First-principles data

We ran r²SCAN+rVV10 on the reaction Ru(acac)2(CO)2 → Ru(acac)2(CO)* + CO (Ru(acac)2(CO)2 = bis(acetylacetonato)dicarbonylruthenium) on amorphous SiO2 with 4.1 OH per nm² (1.45 nm² cell) (remark: this method missed its lab check on barriers; one patch of a glass that a learned potential made; the slab has a lower form) and found that its activation barrier from the adsorbed state is 2.14 eV and its transition-state energy relative to the separated reactants is 0.81 eV.
When the reaction Si-H* + SiMe3(NEt2) → Si-SiMe3* + HNEt2 (ligand exchange on a hydrogen-ended surface) on Si(100)-(2×1), with one H on each dimer atom (1.18 nm² cell) is calculated with HSE06-D3(BJ)//r²SCAN+rVV10 (remark: not checked against measurements), the activation energy from the adsorbed state is 1.15 eV, the transition-state energy relative to the separated reactants is 0.45 eV, the reverse barrier from the adsorbed products is 1.04 eV and the overall kinetic barrier for reaction and desorption (largest cumulative climb between any state and a later one) is 1.15 eV.
When the reaction MoCl5 → MoCl5* (in which the surface's Si-N bond parts) on amorphous Si3N4 with 4.3 NH2 and 4.3 NH per nm² (1.16 nm² cell) is calculated with optB88-vdW//r²SCAN+rVV10 (remark: r2SCAN+rVV10 missed its lab check on barriers; includes a surface proton's move; its edge-sharing tetrahedra may be unusually reactive; one patch of a glass that a learned potential made; the slab has a lower form), the activation barrier from the adsorbed state is 1.38 eV.
When the reaction Cl* + H* → HCl(g) (recombinative desorption; both atoms leave one Ge atom) with both atoms from the first of two neighbouring top atoms that aren't dimerised (GeH-Cl and GeH-H) on otherwise H-covered Si(001)-2×1, with its top layer of Ge (2.36 nm² cell) is calculated with HSE06-D3(BJ)//r²SCAN+rVV10 (remark: r2SCAN+rVV10 missed its lab check on barriers), the barrier height is 1.96 eV and the reverse barrier from the adsorbed products is 0.73 eV.
We ran r²SCAN+rVV10 on the reaction PhNMe2 → C8H10N* + H* (by C-H scission; PhNMe2 = N,N-dimethylaniline) on bare Ru(0001) slab (A = 1.01 nm² per cell) (remark: this method missed its lab check on barriers) and found that its activation barrier from the adsorbed state is 0.75 eV and its transition-state energy relative to the separated reactants is -2.87 eV.
When the reaction Mo(cht)(CO)3 → C10H7MoO3* + H* (by C-H scission, on the surface's metal atoms; Mo(cht)(CO)3 = tricarbonyl(cycloheptatriene)molybdenum) on clean TiN(100) (A = 1.16 nm² per cell) is calculated with r²SCAN+rVV10 (remark: this method missed its lab check on barriers; the adsorbed molecule has a nearly broken bond), the activation barrier from the adsorbed state is 1.60 eV.